Formula	Space group	Case	Method	Result
rhodonite (CaMn4Si5O15)	-	(1 0 0) slab, outermost layer MnO, subsurface O, from the bulk band edges	HSE06	ionization energy 6.49 eV
Cu2CdSnSe0.417S3.583	I-42m	random alloy	HSE06	computed band gap 1.04 eV
LaPS4	I41/acd	zirconium replacing lanthanum (Zr_La), site 8a at 0 0.25 0.38	r²SCAN+rVV10 with HSE06 band edges	emission width at 300 K (hole capture at charge 0) 0.40 eV
orthorhombic Sr2Si	-	nitrogen replacing silicon (N_Si)	HSE06	transition level above valence band (+1/0) 0.62 eV; transition level below conduction band (+1/0) 0.19 eV